Calculated properties

PBEsol gives VGaF<sub>6</sub> (R-3) an enthalpy of formation of -2.71 eV per atom.

MACE-MPA-0 (machine-learned potential) gives Li<sub>2</sub>Pb (Cmcm) a shear modulus (VRH average) of 15.64 GPa, an E<sub>Hill</sub> of 38.95 GPa, a Poisson's ratio (Voigt–Reuss–Hill average) of 0.245, an aggregate compressional wave velocity V<sub>P</sub> of 2.809 km/s, an aggregate shear-wave velocity V<sub>S</sub> of 1.633 km/s and a Debye characteristic temperature from elastic data of 195.9 K.

r²SCAN gives Hf<sub>2</sub>V<sub>3</sub>Cu (R-3m) (on the lattice of Hf2V3Pt) an average nearest-neighbor distance ⟨d<sub>NN</sub>⟩ of 2.702 Å and a mean distance between the copper site and the 12 closest atoms of 2.805 Å.

r²SCAN gives HfTiS<sub>4</sub> (Pmn2<sub>1</sub>) an enthalpy of formation of -1.53 eV per atom.

r²SCAN predicts that OsPd<sub>5</sub> (Cmmm) (remark: without LO-TO splitting) has a highest phonon wavenumber at q = 0 (without LO–TO splitting) of 224 cm-1.

HSE06 predicts that SnTaNbO<sub>6</sub> (Cm) (-1% biaxial strain in the (001) plane) has a calculated smallest valence-to-conduction band gap at the same k-point of 3.971 eV, an elastic strain energy of 1.506 meV atom⁻¹ and an avg. in-plane stress (+ = tension) of -1.644 GPa.

HSEsol predicts that 3R-TaSe2 (R3m) (+4.5% shear strain between [1-100] and [11-20]) has a density of states N(E) averaged over approximately E<sub>F</sub> ± 0.2 eV of 0.618 states/eV per atom and an avg. Fermi velocity v<sub>F</sub> of 3.410 10⁵ m/s.

SevenNet-l3i5+D3(BJ) (machine-learned potential) predicts that Pb<sub>2</sub>HfTiO<sub>6</sub> (Imm2) (at 4 GPa) (remark: without LO-TO splitting) has a highest phonon wavenumber at q = 0 (without LO–TO splitting) of 802 cm-1.